DFT results

crystal; space group; system; method; remark; result
ZnAlPS; Cm; -; GGA-PBEsol; -; "lattice constant a 6.641 Å; unit-cell edge length b 3.834 Å; lattice parameter c 6.612 Å; density 3.253 g/cc; average nearest-neighbor distance 2.315 Å; mean P–neighbor distance (4 nearest neighbors) 2.336 Å"
MnSn4Te5; I4; -; r²SCAN; -; "lattice constant a 9.903 Å; lattice parameter c 6.345 Å; density 6.232 g/cc; average nearest-neighbor distance 2.992 Å; mean Te–neighbor distance (6 nearest neighbors) 3.150 Å"
Sr3Fe2CoO9; P-3m1; lanthanum-on-strontium substitution (site 1 of 2), substitution level 1/9; r²SCAN; -; "lattice constant a 5.395 Å; lattice parameter c 6.611 Å; mean dopant-site bond length (CN = 12) 2.657 Å; per-atom volume change ΔV/V_0 0.444 %"
Sr3Mg3Ga8; C2/m; tin-on-gallium substitution (5-fold site), substitution level 1/16; r²SCAN; -; "lattice constant a 14.62 Å; unit-cell edge length b 10.09 Å; lattice parameter c 4.494 Å; mean dopant-site bond length (CN = 5) 2.838 Å; per-atom volume change ΔV/V_0 1.839 %"
CaPt4Ga6; P-6m2; Hg substituting for Ga (5-fold site), 1 in 18; r²SCAN; -; "lattice constant a 7.383 Å; lattice parameter c 4.006 Å; mean dopant-site bond length (CN = 5) 2.742 Å; per-atom volume change ΔV/V_0 1.344 %"
Cd5Zn2Se7; R3m; bismuth-on-selenium substitution (site 3 of 7), substitution level 1/21; HSE; -; "lattice constant a 7.415 Å; unit-cell edge length b 4.283 Å; lattice parameter c 24.48 Å; mean dopant-site bond length (CN = 4) 2.778 Å; per-atom volume change ΔV/V_0 1.422 %"
CrN; I4/mmm; vanadium-on-chromium substitution, substitution level 1/16; r²SCAN; -; "lattice constant a 2.939 Å; lattice parameter c 4.143 Å; mean dopant-site bond length (CN = 6) 2.087 Å; per-atom volume change ΔV/V_0 -0.066 %"
Fe4CoB2Si; Fmmm; Ga substituting for B, 1 in 8; r²SCAN; -; "lattice constant a 8.071 Å; unit-cell edge length b 7.894 Å; lattice parameter c 10.09 Å; mean dopant-site bond length (CN = 9) 2.342 Å; per-atom volume change ΔV/V_0 3.636 %"
B5N3As2; Cm; tellurium-on-arsenic substitution (site 1 of 2), substitution level 1/6; r²SCAN; -; "lattice constant a 9.550 Å; unit-cell edge length b 2.928 Å; lattice parameter c 7.271 Å; mean dopant-site bond length (CN = 4) 2.147 Å; per-atom volume change ΔV/V_0 2.733 %"
Nb6NiCu; I4/mmm; -; r²SCAN; -; "lattice constant a 4.665 Å; lattice parameter c 12.00 Å"
Pd2Ge3; Pnma; cobalt-on-palladium substitution (6-fold site), doped with 6.25% cobalt; r²SCAN; -; "lattice constant a 16.75 Å; unit-cell edge length b 3.215 Å; lattice parameter c 6.313 Å; mean dopant-site bond length (CN = 6) 2.380 Å; per-atom volume change ΔV/V_0 -1.309 %"
Ni2Mo3O8; P6_3mc; hydrogen-on-oxygen substitution (next to 2 Mo and 2 Ni), substitution level 1/16; r²SCAN; doubtful: the cells may differ in a second way, such as a distortion that only some of them made, so their differences needn't come from the stated change; "lattice constant a 5.718 Å; lattice parameter c 10.03 Å; mean dopant-site bond length (CN = 4) 1.964 Å; per-atom volume change ΔV/V_0 1.391 %"